Simulation summary

Q: What does HSE06 give for Ba4 F14 Xe1 (#79)?
A: The net magnetic moment is 0.00 μB per atom.

Q: What does r²SCAN give for Li2 O7 Pd3 (#143)?
A: The volume is 11.7 Å³ per atom.

Q: What does GGA-PBE give for Ba2YInSe2S3 (Cmc21)?
A: The net magnetic moment is 0.00 μB per atom.

Task: estimate the r2SCAN+rVV10 result for As1 Cs1 Li2 S4 (#121).
Answer: volume 24.8 Å³ per atom

Task: estimate the GGA-PBEsol result for Ge1 Mg2 Ni4 O8 (#139).
Answer: largest atomic moment 1.30 μB, magnetisation 0.00 T and lead of parallel spins over the best other order -285 meV per magnetic atom

Q: What does r2SCAN+U give for CsNi2F6 (Fd-3m)?
A: The magnetisation is 0.27 T, the size of the spin polarisation at Fermi level is 100 % and the lead of parallel spins over the best other order is 29.2 meV per magnetic atom.

Q: What does r²SCAN give for Fe3 Sc1 Si1 Ti1 (#186)?
A: The formation energy is -0.44 eV per atom.

Q: What does GGA-PBE give for GdGa2 (P6/mmm)?
A: The density is 7.58 g/cm³, the cohesive energy is 3.63 eV/atom and the states at Fermi level is 0.47 per eV per atom.

Task: estimate the r2SCANh result for Ge1 Na1 O4 Rh1 (#174).
Answer: formation energy -1.58 eV per atom

Q: What does r²SCAN give for Ag3 F8 (#2)?
A: The calculated least direct gap is 0.59 eV.

Q: What does GGA-PBE give for KNaFe2O4 (P21)?
A: The volume is 15.0 Å³ per atom.

Q: What does GGA-PBE give for Hf4 Mo5 Ta2 V7 (#12)?
A: The volume is 16.6 Å³ per atom.

Q: What does r²SCAN give for Pd1 Si2 Ta5 (#140)?
A: The volume is 16.2 Å³ per atom.

Q: What does r2SCAN+rVV10 give for Cr1 Ni1 O3 (#155)?
A: The volume is 9.3 Å³ per atom.

Task: estimate the r²SCAN result for CsNiO2 (Cmcm).
Answer: net magnetic moment 0.25 μB per atom

Task: estimate the r2SCANh result for defect chalcopyrite cadmium gallium selenide.
Answer: formation energy -0.79 eV per atom

Task: estimate the HSE06 result for Ba4 K2 S5 (#164).
Answer: calculated band gap 3.38 eV

Task: estimate the r2SCAN+U result for Fe2 O4 Rb1 Tl1 (#148).
Answer: calculated band gap 3.24 eV

In the lab, LiBH4 (Pnma) shows a density of 0.666 g/cm³.
Q: What does GGA-PBE give for LiBH4 (Ama2)?
A: The density is 0.70 g/cm³, the energy above competing phases is 20 meV/atom and the cohesive energy is 3.14 eV/atom.

Q: What does r²SCAN give for B2 HfOs?
A: The bulk modulus is 237 GPa.

Q: What does r²SCAN give for ordered Rb0.5K1.5O (#115) (remark: without LO-TO splitting)?
A: The highest zone-center phonon frequency is 305 cm⁻¹.

Q: What does r²SCAN give for As1 H3 Th2 (#164)?
A: The net magnetic moment is 0.00 μB per atom.

Q: What does r2SCAN+rVV10 give for Cd1 Rb2 Si1 Te4 (#121)?
A: The formation energy is -0.75 eV per atom.

Task: estimate the r²SCAN result for Au1 Hf2 Rh1 Sn2 (#115).
Answer: volume 21.4 Å³ per atom